Calculated properties

Q: What does r2SCAN+rVV10 shifted to the HSE06 gap give for monoclinic C22H26CdN4O6 (space group C2, No. 5)?
A: The long-wavelength refractive index is 1.69, the high-frequency dielectric constant is 2.85, the index of refraction n for 589 nm light is 1.72, the long-wavelength birefringence is 0.106, the birefringence (λ = 589 nm) is 0.116 and the Abbe number is 36.

Q: What does r2SCAN shifted to the HSE06 gap give for hexagonal Ba7Cl2F12 (space group P-6, No. 174)?
A: The long-wavelength refractive index is 1.61, the high-frequency dielectric constant is 2.58, the index of refraction n for 589 nm light is 1.62, the long-wavelength birefringence is 0.002, the birefringence (λ = 589 nm) is 0.002 and the Abbe number is 72.

Q: What does r2SCAN shifted to the HSE06 gap + SOC give for monoclinic Cs2Hg3I8·H2O (space group Cm, No. 8)?
A: The long-wavelength refractive index is 2.13, the high-frequency dielectric constant is 4.52, the index of refraction n for 589 nm light is 2.32, the long-wavelength birefringence is 0.131, the birefringence (λ = 589 nm) is 0.168 and the direct absorption edge (α = 1 μm⁻¹) is 2.38 eV.

Q: What does r2SCAN+U shifted to the HSE06 gap give for monoclinic VTaInO6 (space group C2/c, No. 15)?
A: The long-wavelength refractive index is 2.19, the high-frequency dielectric constant is 4.80, the index of refraction n for 589 nm light is 2.28, the long-wavelength birefringence is 0.213, the birefringence (λ = 589 nm) is 0.230 and the direct absorption edge (α = 1 μm⁻¹) is 2.62 eV.

Task: estimate the r2SCAN shifted to the HSE06 gap result for orthorhombic CoNa2S2 (space group Ibam, No. 72).
Answer: long-wavelength refractive index 2.03, high-frequency dielectric constant 4.13, index of refraction n for 589 nm light 2.12, long-wavelength birefringence 0.193, birefringence (λ = 589 nm) 0.246 and Abbe number 14

Task: estimate the r2SCAN shifted to the HSE06 gap result for monoclinic Sc3Mn3S8 (space group C2/m, No. 12).
Answer: long-wavelength refractive index 2.87, high-frequency dielectric constant 8.23, index of refraction n for 589 nm light 2.64, long-wavelength birefringence 0.270, birefringence (λ = 589 nm) 0.195 and direct absorption edge (α = 1 μm⁻¹) 1.16 eV

Task: estimate the r2SCAN shifted to the HSE06 gap result for Nd4GeO8 (space group Pnma).
Answer: long-wavelength refractive index 1.95, high-frequency dielectric constant 3.80, index of refraction n for 589 nm light 1.98, long-wavelength birefringence 0.047, birefringence (λ = 589 nm) 0.051 and Abbe number 42

Q: What does r2SCAN shifted to the HSE06 gap give for Na6TlF12 (space group R-3)?
A: The long-wavelength refractive index is 1.47, the high-frequency dielectric constant is 2.15, the index of refraction n for 589 nm light is 1.50, the long-wavelength birefringence is 0.055, the birefringence (λ = 589 nm) is 0.060 and the Abbe number is 16.

Task: estimate the r2SCAN shifted to the HSE06 gap result for monoclinic CsZn4BO11P2 (space group P21/m, No. 11).
Answer: long-wavelength refractive index 1.59, high-frequency dielectric constant 2.53, index of refraction n for 589 nm light 1.60, long-wavelength birefringence 0.028, birefringence (λ = 589 nm) 0.029 and Abbe number 66

Q: What does r2SCAN shifted to the HSE06 gap give for orthorhombic NbNpCsO6 (space group Imma, No. 74)?
A: The long-wavelength refractive index is 2.12, the high-frequency dielectric constant is 4.50, the index of refraction n for 589 nm light is 2.21, the long-wavelength birefringence is 0.041, the birefringence (λ = 589 nm) is 0.044 and the Abbe number is 17.

Q: What does r2SCAN shifted to the HSE06 gap give for SrCu2GeS4 (space group I-42m)?
A: The long-wavelength refractive index is 2.53, the high-frequency dielectric constant is 6.38, the index of refraction n for 589 nm light is 2.73, the long-wavelength birefringence is 0.203, the birefringence (λ = 589 nm) is 0.271 and the direct absorption edge (α = 1 μm⁻¹) is 2.82 eV.

Q: What does r2SCAN shifted to the HSE06 gap give for tetragonal HgFr2F4 (space group I4/mmm, No. 139)?
A: The long-wavelength refractive index is 1.64, the high-frequency dielectric constant is 2.68, the index of refraction n for 589 nm light is 1.66, the long-wavelength birefringence is 0.006, the birefringence (λ = 589 nm) is 0.004 and the Abbe number is 44.